Calculated properties

cotunnite (lead chloride) [Pnma], (100)-oriented surface, 15.1 Å film
functional: optB86b-vdW
remark: doubtful: it includes the strain energy of another functional's geometry
E_surf: 0.59 J/m^2

(001)-oriented α-lead fluoride surface, 7.8 Å film
functional: AM05
E_surf: 0.24 J/m^2